GaN(0001) (initially 0.75 ML OH + 0.25 ML H$_{2}$O filling the Ga top sites) with 5.7 Br atoms per nm² in place of OH, lateral cell area of 1.05 nm² / r2SCAN+rVV10 (remark: a rebuilt layer, which a real surface needn't reach; from a provisional projection; the polar slab has an unscreened field; the starting surface has a lower form) / mean ICOHP for Br-Ga pairs where the added Br binds to 1 Ga -6.23 eV / ICOBI bond index of the Br–Ga bonds, averaged over added Br with Ga coordination number 1 0.87
hydroxylated β-Ga$_{2}$O$_{3}$(010) (starting terminal/bridging OH = 5.8/5.8 nm⁻²) with Br substituting for OH at a coverage of 2.9 Br nm⁻², lateral cell area of 1.37 nm² / r2SCAN+rVV10 (remark: from a provisional projection) / mean ICOHP for Br-Ga pairs where the added Br binds to 1 Ga -5.78 eV / ICOBI bond index of the Br–Ga bonds, averaged over added Br with Ga coordination number 1 0.80